crystal  case  theory  remark  result
an O vacancy with added 2 H near the interface of orthorhombic Hf0.5Zr0.5O2(100) on amorphous SiO2  5.7 Å into the amorphous SiO2 from interface 1  HSE06  one site in one model; the passivant doesn't stay bonded at the defect; includes a wider rearrangement of the stack; this method missed its lab check  Et − EV (+4/+2, o-Hf0.5Zr0.5O2) 0.61 eV
reaction Pt(CH3)3Cp(g) + 2 HCHO(g) → Pt(s) + 4 C2H2(g) + 2 CO(g) + 5 H2(g)  -  ωB97M(2) with measured sublimation enthalpies  the same calculation in ωB97M-V missed its lab check  reaction enthalpy ΔH at T = 298 K 7.57 eV
cubic zinc(II) sulfide  Sb on the Zn site  DD-RSH-CAM  -  transition level ε(+3/+2) measured from the VBM 0.70 eV; transition level ε(+3/+2) measured down from the CBM 3.39 eV; transition level ε(+2/+1) measured from the VBM 0.97 eV; transition level ε(+2/+1) measured down from the CBM 3.12 eV; transition level ε(+1/0) measured from the VBM 2.71 eV; transition level ε(+1/0) measured down from the CBM 1.39 eV
free-standing ZrO2 slab (parent phase: polar orthorhombic Pca21, orientation: (010), cation layers: 6)  polar axis c, 2×1 cell, bare, 1 Ti for Zr per 54 Å² cell, dopants in the middle layers  r²SCAN+rVV10  not checked against measurements; the k-mesh can miss a band edge  surface ionization potential on the side where the vacuum level lies higher 8.02 eV; ionization potential (IP) at the face with the lower vacuum level 7.83 eV; EA (higher-vacuum-level surface) 4.76 eV; electron affinity (EA) on the lower-vacuum-level side 4.58 eV; calculated band gap (counting any surface states) 3.3 eV
α-AlF3(01-12) at its sixfold site  ligand transfer F* + Al(C2H5)3 → C2H5* + AlF(C2H5)2, which hands C2H5 to a top Al atom (originally bonded to 6 F), 1.92 nm² cell  ωB97M-V//r²SCAN+rVV10  not checked against measurements  adsorption energy of the unreacted molecule (negative = exothermic) -1.92 eV; reaction energy with products still adsorbed, relative to the separated reactants -1.50 eV; reaction energy from the separated reactants to the separated products, in the surface's lowest form found -0.11 eV
H-terminated Si0.5Ge0.5(100)-(2×1) surface with one H per dimer atom  etch step Cl2(g) → Cl (on a further Ge) + Cl (on a further Si), with the surface's Si-Ge parted (the first reaction of Cl2 near the Si-Ge dimer bond of (*Ge)2(*GeH)SiH), near the site: one Ge atom starts bonded to H at 1.54, Si at 2.40, Si at 2.41, Si at 2.44 Å, 1.22 nm² cell  r²SCAN+rVV10  one random arrangement of the alloy  difference in zero-point energy between the transition state and the adsorbed state (TS minus adsorbed) 0.00 eV; zero-point correction to the apparent activation barrier, measured from the separated reactants 0.01 eV; ZPVE correction to the adsorption energy before reaction 0.02 eV; ZPE(product) − ZPE(separated reactants) 0.03 eV
SiH4* + Br* ⟶ SiH3* + HBr* over the Si-terminated tetragonal-phase WSi2(112) slab precovered with 6.4 Br atoms per nm²  in-plane cell area 1.24 nm²  rev-vdW-DF2  this method missed its lab check on clean surfaces' barriers; the surface itself rearranges; the layer rearranges into a higher form than its reference, and a lower one may exist; the layer has a lower arrangement that the search missed; the barrier may be too high, as the path starts above the reactants' lowest state  E_act vs. separately adsorbed reactants 2.22 eV
reaction Rh(EtCp)(chd)* → Rh(cyclo[CH2CHCHCHCHCH])(EtCp)* + H* on Rh(211)  chd: 1,3-cyclohexadiene  rev-vdW-DF2  this method missed its lab check; an adsorbate's ring lies on the surface, and has nearly left its metal; further bonds break past the saddle  activation energy (Ea) relative to the adsorbed reactant state 0.55 eV